Calculated properties

compound & case & functional & remark & result \\
\hline
[Sn(OH)6]2- + H4SiO4 = [Sn(H3SiO4)(OH)5]2- + H2O (aqueous) & ligand, in any protonation state: silicate & LC-ωPBE-D3(BJ)/SMD//B3LYP-D4 with no outer waters & not checked against measurements, and ωB97M-V/SMD's mean absolute error on binding constants is 8.1 log units & log10 equilibrium constant (25 °C) 6.3 \\
complexation of aqueous Hf(OH)4(H2O)2 by C10H16N2O8 to form Hf(C10H12N2O8)(H2O)2 plus 4 H2O & ligand, in any protonation state: ethylenediaminetetraacetate & ωB97M-V/SMD//B3LYP-D4 with 12 explicit outer waters & not checked against measurements, and ωB97M-V/SMD's mean absolute error on binding constants is 1.8 log units & log10 equilibrium constant (25 °C) 30.8; standard molar Gibbs energy of reaction at 25 °C -175.6 kJ/mol \\
reaction [Sb(OH)3] + NH2OH ⇌ [Sb(NH2OH)(OH)3] in aqueous solution & ligand, in any protonation state: hydroxylamine & ωB97M-V/C-PCM//B3LYP-D4 with no outer waters & not checked against measurements, and ωB97M-V/SMD's mean absolute error on binding constants is 8.1 log units & log10 equilibrium constant (25 °C) -0.9 \\
the aqueous equilibrium [ZrCl2(OH)2(H2O)2] + Cl⁻ + H⁺ ⇌ [ZrCl3(OH)(H2O)2] + H2O & - & ωB97M-V/SMD//B3LYP-D4 with no outer waters and a literature proton hydration energy & not checked against measurements, and ωB97M-V/SMD's mean absolute error on binding constants is 8.1 log units & log10 equilibrium constant (25 °C) 3.3; standard molar Gibbs energy of reaction at 25 °C -18.8 kJ/mol \\
the aqueous equilibrium [MoO4]²⁻ + C9H7NO ⇌ [MoO3(C9H6NO)(OH)]²⁻ & ligand, in any protonation state: 8-hydroxyquinolinate & PBE0-D3(BJ)/SMD//B3LYP-D4 with 12 explicit outer waters & not checked against measurements, and ωB97M-V/SMD's mean absolute error on binding constants is 1.8 log units & log10 equilibrium constant (25 °C) -3.2 \\
aqueous ligand substitution [MoO2(OH)2(H2O)] + C6H6O2 → [MoO2(C6H5O2)(OH)(H2O)] + H2O & ligand, in any protonation state: catecholate & PBE0-D3(BJ)/SMD//B3LYP-D4 with 12 explicit outer waters & not checked against measurements, and ωB97M-V/SMD's mean absolute error on binding constants is 1.8 log units & log10 equilibrium constant (25 °C) 7.0 \\
the aqueous equilibrium [VO2(H2O)4]⁺ + C6H8O7 ⇌ [VO(C6H7O7)(OH)(H2O)]⁺ + 3 H2O & ligand, in any protonation state: citrate & LC-ωPBE-D3(BJ)/SMD//B3LYP-D4 with no outer waters & not checked against measurements, and ωB97M-V/SMD's mean absolute error on binding constants is 8.1 log units & log10 equilibrium constant (25 °C) 4.6 \\
the aqueous equilibrium [TiCl(OH)3(H2O)2] + Cl⁻ + H⁺ ⇌ [TiOCl2(H2O)3] + H2O & - & ωB97M-V/C-PCM//B3LYP-D4 with no outer waters and a literature proton hydration energy & not checked against measurements, and ωB97M-V/SMD's mean absolute error on binding constants is 8.1 log units; a structure keeps a stray imaginary mode & log10 equilibrium constant (25 °C) -0.6 \\